DFT results

formula & case & functional & remark & result \\
\hline
CH$_{4}$ adsorbed on hydroxylated MgO(111) having 13.1 bridging OH/nm² & coverage 1.09 × 10¹⁴ cm⁻², molecular state & rev-vdW-DF2//r2SCAN+rVV10 & not checked against measurements & adsorption energy (negative if bound) -0.11 eV \\
HCl on Si-terminated NbSi$_{2}$(10$\bar{1}$2) with 5.2 Cl atoms per nm² preadsorbed & slab area 1.53 × 10⁻¹⁴ cm² per cell & rev-vdW-DF2 & this method missed its lab check on clean surfaces & adsorption energy E$_{ads}$ (negative = bound) -0.34 eV; change in adsorbate binding energy from the clean surface (positive = weakened, negative = strengthened) -0.10 eV \\